2H-WSe₂, manganese-on-tungsten substitution | r2SCAN+rVV10 | number of singly occupied orbitals in the 0 charge state 1 | number of singly occupied orbitals in the -1 charge state 2 | number of singly occupied orbitals in the -2 charge state 3 | local magnetic moment on the Mn atom in charge state 0, within its PAW sphere 2.44 μ_B | local magnetic moment on the Mn atom in charge state -1, within its PAW sphere 2.52 μ_B | local magnetic moment on the Mn atom in charge state -2, within its PAW sphere 3.24 μ_B
single Cu atom on freestanding 1T-TiS₂ monolayer with one S vacancy in the top S layer | r2SCAN+rVV10 (remark: this method missed its lab check) | Eb at the lowest-energy site, relative to the free atom (positive = bound) 3.44 eV | ETS − E_free atom for penetration through the sheet -1.95 eV | energy relative to bulk Cu at its deepest site 0.69 eV | energy of the penetration transition state referenced to bulk Cu 2.19 eV | most favorable site energy, adatom on the perfect sheet as reference 0.13 eV | energy relative to an adatom on the pristine sheet at the transition state for passing through 1.63 eV
AlN, tantalum-on-aluminum substitution, charge +2, atom: N with 1 Ta at 1.94 Å and 3 Al at 1.94 to 1.96 Å, 1.9 Å from the defect | HSE06 ΔSCF on r2SCAN geometries (remark: such values missed their lab check) | N 1s core-level shift relative to the perfect crystal 1.78 eV
gas-phase abstraction from SiF₄ by CH₃ to form SiF₃ and CH₃F | transition-state theory with Eckart tunneling on PBE0-D3(BJ)//ωB97X-D3(BJ) | log10 rate constant (cm3 molecule-1 s-1, 100 °C, high-P limit) -47.6 | log10 rate constant (cm3 molecule-1 s-1, 200 °C, high-P limit) -40.1 | log10 rate constant (cm3 molecule-1 s-1, 300 °C, high-P limit) -35.2 | log10 rate constant (cm3 molecule-1 s-1, 400 °C, high-P limit) -31.7
initially clean Pt(111) after adsorption of 1.2 I atoms per nm², 0.80 nm² cell | r2SCAN+rVV10 (remark: r2SCAN+rVV10's magnetism here may be an artefact; this method missed its lab check on level shifts) | work function Φ 5.16 eV | Δφ vs. the unmodified surface -0.64 eV
alpha-Al₂O₃, magnesium-on-aluminum substitution, charge 0, spin 1/2, about C1 symmetry, nucleus: Al with 6 O at 1.83 to 2.05 Å, 2.05 Å from the atom with the most spin | PBEsol on HSE06 geometries (remark: the isotropic part lacks core polarization) | isotropic hyperfine parameter a for ²⁷Al -7.41 MHz | axial part b of the aluminum-27 hyperfine interaction (A∥ = A_iso + 2b) 0.38 MHz
4H-SiC (P63mc) with N on 1.56% of the C sites (7.6×10²⁰ cm⁻³), periodic array of neutral dopants, site beside 4 Si (quasi-cubic), at the undoped r2SCAN lattice, site symmetry 3m, no spin-orbit coupling | TASK on r2SCAN geometries (remark: not checked against measurements; another form is close in energy, and other methods may prefer it) | root-mean-square matrix element for electron scattering by dopants, multiplied by the cell volume, at wavevector transfer 1.18 Å⁻¹ and 0.00 eV from the band edge 110 eV Å³
Mn at the Σ3 (111) symmetric tilt boundary about [11̄0] in bcc Mo, substituting for Mo, 2.91 solute atoms per nm² | PBEsol + Landauer transport (remark: the same calculation in r2SCAN missed its lab check on pure metals' clean boundaries; what a magnetic solute adds depends strongly on the functional; the functionals differ on the solute's moment; may not be converged; its magnetic state is unsure) | added area-specific resistance vs. the undoped boundary 0.049 fΩ m² | specific resistance 0.821 fΩ m² | mean electron reflection probability 50.7 % | areal Landauer conductance 0.6171 ×10¹⁵ S/m²
monoclinic (P21/c) Hf0.5Zr0.5O2 with Al on 12.5% of the cation sites and Ta on 12.5% of the cation sites, stress-free, one quasi-random Hf12Zr12Al4Ta4O64 cell | LDA (remark: not checked against measurements) | mean high-frequency relative permittivity 5.11
gaseous Cu(allyl)2⁺, cation of: bis(allyl)copper | ωB97M-V//ωB97X-D3(BJ) | spin multiplicity of the ground state 1
non-crystalline In-Zn oxide of metal composition In:Zn = 1:2, O atom (bonded to 2 In and 2 Zn at 2.05 to 2.20 Å), defect-free, quenched sample 2 | HSE06 on r2SCAN geometries (remark: such values missed their lab check; a learned potential made the glass) | ¹⁷O NMR quadrupolar coupling parameter C_Q 3.13 MHz
gas-phase dissociative electron attachment e⁻ + MeCN → CMe⁻ + N, parent molecule: acetonitrile | ωB97M-V//ωB97X-D3(BJ) (remark: not checked against measurements) | 0 K thermochemical limit for the reaction 8.76 eV